formula	symmetry	case	functional	remark	result
tetragonal Pb₂CuFeO₃S	P4/nmm	-	hybrid DFT (HSE06)	-	net moment 0.62 μB per atom
cubic Rb₂PdH₆	Fm-3m	+1% biaxial strain in the (001) plane, other dimensions held	hybrid DFT (HSE06)	-	calculated band gap 4.54 eV
tetragonal Co₂IrNi₃Ga₂	P-4m2	-	DFT-PBEsol	-	net moment 0.53 μB per atom
monoclinic Co₄Ni₃Cu	P2/m	-2% uniaxial strain along [010]	PBEsol+DMFT	-	largest lasting moment of a d shell in the paramagnet 0.994 μB; largest instantaneous moment of a d shell 1.652 μB; mass enhancement of the quasiparticles 2.339
tetragonal MnFe₂Ni	P4/mmm	+0.8% biaxial strain in the (001) plane	OFR2	doubtful	net moment 0.78 μB per atom
In3Al5As3Sb5	R3m	-	DFT (r2SCAN)	-	shear modulus (Hill average) 30.48 GPa; Young's modulus (Hill average) 77.29 GPa; elastic constant C11 99.90 GPa; elastic constant C12 34.08 GPa; elastic constant C13 29.72 GPa; elastic constant C33 112.7 GPa
cubic PuCd₃	Pm-3m	-	TM	not the ground state	volume 23.9 Å³ per atom
rhombohedral CuIn₂Bi	R3m	+2.4% biaxial strain in the (0001) plane	SCAN	-	density of states within about 0.2 eV of the Fermi level 0.383 states/eV per atom; mean Fermi velocity 9.884 10⁵ m/s
trigonal SrYZn₂Ga₂	P-3m1	-	rSCAN	-	density of states within about 0.2 eV of the Fermi level 0.368 states/eV per atom
orthorhombic PtCd₄	Ccce	on the lattice of PtSn4	rev-vdW-DF2	-	calculated band gap 0.00 eV
monoclinic C₃H₃BrN₂S₃	P2₁/m	-	HSE06+D3	-	mean distance from the S site to its first shell of neighbours 1.695 Å
rhombohedral Ga₂TeS	R3m	-3% uniaxial strain along [1-100]	PBEsol+D3	-	volume 24.9 Å³ per atom